Crystal, Case, Method, Remark, "Mean cation Bader charge in cation layer 1 (counted from the surface, mean of both faces) [e]", "Mean cation Bader charge in cation layer 2 (counted from the surface, mean of both faces) [e]", "Mean cation Bader charge in cation layer 3 (counted from the surface, mean of both faces) [e]"
isolated slab with 5 metal-atom layers built from bulk P21/c Hf0.5Zr0.5O2 in the (111) orientation, "alternating planes of hafnium and zirconium, uptake of 3 HCl per 49 Å² cell on each face", r2SCAN+rVV10, not checked against measurements, 2.64, 2.67, 2.67